Simulation summary

1. RhLi2H3 (Immm), spin-orbit: if heavy: linear response in r2SCAN electron-phonon coupling constant 0.38
2. CaGe (Cmcm), spin-orbit: if heavy: linear response in r2SCAN electron-phonon coupling constant 0.27
3. NiTc9 (Amm2), spin-orbit: if heavy: linear response in r2SCAN electron-phonon coupling constant 1.02
4. PdBe2 (Pnma): linear response in r2SCAN electron-phonon coupling constant 0.39